First-principles data

Compound & Case & Theory & Remark & Result \\
\hline
otherwise unpassivated InN(10$\bar{1}$0) surface & reaction H2(g) + CH3* → H* + CH4(g) (exchange with a surface group; the molecule's H atom bonds to the surface group's C atom, and the rest of the molecule stays on the surface) at a surface In atom, a neighbouring N bears H, 1.61 nm² cell & r2SCAN+rVV10 & - & ZPE contribution to the surface reaction barrier E$_a$, referenced to the adsorbed reactant -0.03 eV; zero-point vibrational contribution to the energy of the activated complex, relative to the separated reactants 0.07 eV; ZPE(adsorbed state before reaction) − ZPE(separated reactants) 0.09 eV; ZPE contribution to the overall reaction energy, with reactants and products both at infinite separation 0.13 eV \\
indium(III) arsenide & Zn at an interstitial site, charge +2, no free-carrier scattering, 1e20 defects/cm³ & PBEsol (partly with r2SCAN force constants) + T-matrix and Boltzmann transport & the same calculation in r2SCAN missed its lab check on dopants that give free carriers; the defect's scattering is probably a little low; the host's gap nearly or wholly closes in this functional & phonon thermal conductivity k$_{ph}$ at 300 K for a Casimir length of 20 nm 2.40 W/m-K; phonon thermal conductivity k$_{ph}$ at 300 K for a Casimir length of 100 nm 4.44 W/m-K; phonon thermal conductivity k$_{ph}$ at 300 K for a Casimir length of 1000 nm 8.09 W/m-K \\